| Formula | Symmetry | Case | Theory | Remark | Result |
|---|---|---|---|---|---|
| Br6 Ce1 Cs2 | P-3m1 | - | SG4 | without LO-TO splitting | highest Γ-point phonon frequency 197 cm^-1 |
| Bi6O8S | R-3 | - | PBEsol | - | formation energy from the elements -1.11 eV atom⁻¹ |
| As1 La2 Mg2 Sb2 | I4/mmm | - | r2SCAN-L | - | calculated energy band gap 0.00 eV |
| Al1 Co1 Ir1 Mn1 | P4/nmm | ε_[001] = +2.4%, uniaxial | LDA | - | net spin moment 1.04 μB per atom |
| Pt4 Se5 Te3 | Pm | - | PBEsol | - | average volume per atom 21.6 Å3/atom |
| Pb3 Se4 Te2 Zn3 | P3m1 | - | r2SCAN | - | crystal density 5.953 g cm⁻³; average distance from each atom to its closest neighbor 2.661 Å; unit-cell parameter a 4.262 Å; unit cell dimension c 24.63 Å; average Pb-site bond length (4 nearest neighbors) 3.006 Å |
| Nb | Im-3m | -3% uniaxial strain along [001] | SevenNet-l3i5 (machine-learned potential) | - | E_strain 5.839 meV/atom; longitudinal stress in uniaxial tension (+) or compression (−) -3.348 GPa |
| Br5 Cl1 Cs2 Zr1 | I4mm | - | vdW-DF-cx | - | average volume per atom 33.8 Å3/atom |
| N1 Pd1 V3 | Pm-3m | - | BEEF-vdW | - | lowest Γ-point phonon frequency excluding acoustic modes (imaginary reported as negative) 158.9 cm^-1 |
| Sr6In2O | Fm-3m | -0.5% uniaxial strain along [111] | LDA | - | density of states N(E) averaged over approximately EF ± 0.2 eV 1.238 states/eV per atom |
| Cu1 Pd2 Sn1 | P4/mmm | - | MVS | - | density of states N(E) averaged over approximately EF ± 0.2 eV 0.404 states/eV per atom; mean Fermi speed 6.889 10⁵ m/s |
| LaAgIn5 | P4/mmm | - | HSE06 | - | average volume per atom 26.0 Å3/atom |